First-principles data

Within DFT (PBEsol), Tl replacing Cd (Tl_Cd) in HgCd2O3 (space group R-3m) (1/8 substitution) is found to have a substitution energy E_sub of 0.8 eV.
Cu substituting for Ge (site 2 of 2) in Ge3N4 (space group P31c) (1 in 12) was studied in optPBE-vdW (remark: doubtful: it includes the strain energy of another functional's geometry), where its substitution energy E_sub equals 4.5 eV.
Na replacing Ca (Na_Ca) (12-fold site) in Ca3Pd9B2Sn (space group P-3m1) (1/6 substitution) was studied in DFT (PBEsol), where its substitution energy E_sub equals 1.8 eV.
I replacing Te (I_Te) in YKTe2 (space group R-3m) (1/14 substitution) was studied in SevenNet-0+D3(BJ) (machine-learned potential), where its substitution energy E_sub equals -0.7 eV.
Within r2SCAN+D3(BJ), Te replacing P (Te_P) in AsP (space group R-3m) (1/26 substitution) is found to have a substitution energy E_sub of 1.4 eV.
Mo replacing Ti (Mo_Ti) (13-fold site) in IrTi4Zr (space group C2/m) (1/24 substitution) was studied in DFT (PBEsol), where its substitution energy E_sub equals -0.1 eV.
Within DFT (PBEsol), vanadium replacing Ta (12-fold site) in Ta3B4 (space group Immm) (1/15 substitution) is found to have a substitution energy E_sub of 0.3 eV.
Si replacing Al (Si_Al) in ordered Hf0.5Ti0.5Pd2Al (space group P-6m2) (1/8 substitution) was studied in DFT (PBEsol), where its substitution energy E_sub equals 0.0 eV.
Within SOGGA, Sr replacing Ba (Sr_Ba) in Ga6Mg2Ba (space group Immm) (1/4 substitution) (remark: doubtful: it includes the strain energy of another functional's geometry) is found to have a substitution energy E_sub of 0.1 eV.
As substituting for Ge in MgAu6Ge (space group P4/mmm) (1 in 4) was studied in r2SCAN+SOC, where its substitution energy E_sub equals 0.0 eV.
Within HSE06 hybrid DFT, Se substituting for O (site 1 of 3) in NaPb2O6I (space group P21/c) (1 in 24) is found to have a substitution energy E_sub of 2.8 eV.
P substituting for S (site 7 of 7) in W4S7Te (space group Pm) (1 in 28) was studied in rVV10, where its substitution energy E_sub equals 1.7 eV.
Pd substituting for Ag (site 2 of 2) in Ag2CuPTe4 (space group I-4) (1 in 8) was studied in PET-OMat-S (machine-learned potential), where its substitution energy E_sub equals -0.1 eV.
Within vdW-DF-C09, Zn replacing In (Zn_In) in ordered In0.25Al0.75P0.25As0.75 (space group Pmm2) (1/4 substitution) (remark: doubtful: it includes the strain energy of another functional's geometry) is found to have a substitution energy E_sub of 0.6 eV.
Within HSE06 hybrid DFT, Zr substituting for Ti in TiSi2 (space group P3212) (1 in 9) (remark: doubtful: it includes the strain energy of another functional's geometry) is found to have a substitution energy E_sub of 0.3 eV.
Within HSE06 hybrid DFT, Cl replacing Se (Cl_Se) (site 2 of 3) in GaMnLa3Se7 (space group P6_3) (1/28 substitution) (remark: not the ground state) is found to have a substitution energy E_sub of 0.7 eV.
Within r2SCAN+rVV10, Pt substituting for Ge (site 2 of 3) in CaGeO3 wollastonite (space group P-1) (1 in 6) (remark: doubtful: it includes the strain energy of another functional's geometry) is found to have a substitution energy E_sub of 6.2 eV.
Ge replacing Al (Ge_Al) in Al2TaSr3O9 (space group P-3m1) (1/6 substitution) was studied in TM (remark: doubtful: it includes the strain energy of another functional's geometry), where its substitution energy E_sub equals 1.8 eV.
Ge replacing Sb (Ge_Sb) in Ca3LiSbO6 (space group R-3c) (1/4 substitution) was studied in r2SCAN meta-GGA, where its substitution energy E_sub equals 1.4 eV.
Within DFT (PBEsol), Pb replacing Mg (Pb_Mg) in Mg2BaGe2 (space group I4/mmm) (1/10 substitution) is found to have a substitution energy E_sub of 0.8 eV.
Within optB88-vdW, Ti substituting for Sn in CoSn2 (space group I4/mcm) (1 in 16) (remark: doubtful: it includes the strain energy of another functional's geometry) is found to have a substitution energy E_sub of -0.8 eV.
Within MS1, Bi substituting for Ca (site 3 of 3) in Ca3Gd4O9 (space group R3) (1 in 6) (remark: doubtful: it includes the strain energy of another functional's geometry) is found to have a substitution energy E_sub of -1.8 eV.
Pd replacing Y (Pd_Y) in rock-salt yttrium nitride (space group Fm-3m) (1/16 substitution) was studied in DFT (PBEsol), where its substitution energy E_sub equals 6.0 eV.
Within r2SCAN+SOC, Cu substituting for Mg in MgZn2S2Te (space group Imm2) (1 in 5) (remark: doubtful: it includes the strain energy of another functional's geometry) is found to have a substitution energy E_sub of 2.3 eV.
C substituting for Si (next to 4 Mo, 2 Si and 4 Ti) in Ti4Mo2Si5 (space group C2/c) (1 in 20) was studied in HSE06 hybrid DFT, where its substitution energy E_sub equals 3.7 eV.
Within MS0, Sr substituting for Pb in beta-PbO2 (space group P42/mnm) (1 in 8) (remark: doubtful: it includes the strain energy of another functional's geometry) is found to have a substitution energy E_sub of -0.8 eV.
Within DFT (PBEsol), Al replacing Mn (Al_Mn) in MnMg3O4 (space group Cmmm) (1/8 substitution) is found to have a substitution energy E_sub of -1.5 eV.
Ge substituting for Pb (site 2 of 2) in PbTiO3 (space group C2/c) (1 in 8) was studied in DFT-LDA (remark: doubtful: it includes the strain energy of another functional's geometry), where its substitution energy E_sub equals 0.1 eV.
Cu replacing Ni (Cu_Ni) in Al4Ni2Mn (space group R-3m) (1/8 substitution) was studied in HSE06 hybrid DFT (remark: doubtful: it includes the strain energy of another functional's geometry), where its substitution energy E_sub equals 1.4 eV.
Ni replacing Si (Ni_Si) (site 3 of 3) in ordered PdGe0.25Si0.75 (space group Pm) (1/12 substitution) was studied in PET-OMat-S (machine-learned potential), where its substitution energy E_sub equals 0.6 eV.
Within HSE06 hybrid DFT, Cd replacing Mg (Cd_Mg) in AlY3Mg2 (space group P-3m1) (1/12 substitution) is found to have a substitution energy E_sub of -0.5 eV.
Within HSE06 hybrid DFT, Sb replacing vanadium (Sb_V) in MoVN2 (space group P-6m2) (1/9 substitution) (remark: doubtful: it includes the strain energy of another functional's geometry) is found to have a substitution energy E_sub of 7.4 eV.